Computed values

At the vdW-DF2 level, Al(CH3)3 on a clean Cu(111) slab (not dissociated, surface concentration 1.14E14 cm-2) (remark: the same calculation in r2SCAN+rVV10 missed its lab check; counts from the monomer, though the vapour can be largely dimers) shows a ΔE_ads (negative means binding) of -0.45 eV. According to transition-state theory on optB88-vdW//r2SCAN+rVV10, the reaction [C6H5N]H* + Mo(NMe2)4 → [C6H5N]Mo(NMe2)3* + HNMe2 (Mo(NMe2)4 = tetrakis(dimethylamido)molybdenum) at a full inhibitor layer of aniline (bound by aniline → C6H6N* + ½ H2; 4.5 per nm²), less one molecule per cell, on bare TiN(100) surface (10 Pa gas pressure, 1.78 nm² cell) (remark: not checked against measurements; with estimated vibrations) has a log10 of the rate constant from the adsorbed state in s⁻¹ at 250 °C of -13.1. According to transition-state theory on rev-vdW-DF2//r2SCAN+rVV10 (no better than guessing on published processes), the initial uptake of dicarbonyl(cyclopentadienyl)cobalt after the inhibitor aniline (100 Pa; a layer with a one-molecule gap in each cell wherever it stays) on bare Ru(0001) versus methylated amorphous SiO2 (a model of SiOCH), with 2.8 Si-CH3 and 1.4 OH per nm² (precursor at 10 Pa) (remark: this method missed its lab check on sticking probabilities; first steps on ideal surfaces, not a film's selectivity; one patch of a glass that a learned potential made; the slab may have a lower form; this approach missed its lab check on selectivity; uptake on Ru(0001) may be too high; uptake on SiOCH is rough) has an orders of magnitude by which uptake on Ru(0001) is faster than on SiOCH at 150 °C of 18.3, an orders of magnitude by which uptake on Ru(0001) is faster than on SiOCH at 250 °C of 15.6 and an orders of magnitude by which uptake on Ru(0001) is faster than on SiOCH at 350 °C of 13.8. According to r2SCAN, Bi-substituted SiGe (F-43m, Ge-site dopant fraction 6.25%, dopant concentration 1.5×10²¹ cm⁻³) (atomically ordered alloy, neutral dopants on a regular lattice, r2SCAN cell of the dopant-free crystal, SOC off) (remark: not checked against measurements) has a L-valley energy relative to the conduction band minimum in the undoped host of 0.421 eV and a conduction valley shift (EL − Ec)_doped − (EL − Ec)_undoped of 0.037 eV. According to LAK on r2SCAN geometries, an In atom (neighbours O at 2.05, 2.07, 2.08, 2.15 and 2.44 Å; nearest metal Zn at 3.00 Å; 4.94 Å from the defect) at an O vacancy (charge +1; the missing O was bonded to 1 In, 1 Ga and 1 Zn; nearest metals Ga at 1.7 Å, Zn at 1.9 Å, In at 2.3 Å, Ga at 2.8 Å and Ga at 3.3 Å) in amorphous InGaZnO₄ with a low mass density of 5.53 g cm⁻³ (remark: a learned potential made the glass; this form is never the stable one in HSE06) has a s-orbital spin population in the atom's PAW sphere of 0.003 electrons, a spin-up minus spin-down p occupancy of the atom's PAW sphere of 0.004 electrons and a l = 2 spin population in the atom's PAW augmentation sphere of 0.001 electrons. According to PBEsol, the band of the Si-N stretch of N bonded to three Al and Si (mixed with the skeletal bend at Al bonded to four N; one mode per cell) at the reacting site after the step SiMe3(NMe2) → SiMe3* + NMe2* on bare AlN(10-10) (0.9 nm² cell) (remark: the product may have lower forms) has a harmonic frequency ω of 771 1/cm. According to DD-r2SCAN, the Si–O complex (Si_La–Oᵢ) in hexagonal lanthanum oxide in P3̄m1 (minimum-energy configuration at every charge state) (remark: the supercell may bias an open shell's anisotropy; not checked against measurements) has a change in formation energy per unit tensile biaxial strain in the (001) plane for charge state +2 with the Fermi level at the valence band maximum of 242 meV/%, a strain derivative of the defect formation energy for uniaxial stress along [100] (tensile strain positive), charge state +2, EF at the VBM, minimum over defect orientations of -9 meV/% and a formation energy change per unit tensile strain under [100] uniaxial stress, highest value over orientations, q = +2, EF at the valence band maximum of 75 meV/%. At the r2SCAN+rVV10 level, SiMe3(OMe) adsorbed on Ru(0001), with a quarter layer of O in hcp hollows (2×2) (not dissociated, surface concentration 0.99E14 cm-2) shows an adsorbate charge state from Bader charge analysis (net charge, electron gain negative) of 0.05 e and a work function shift upon adsorption of -1.19 eV.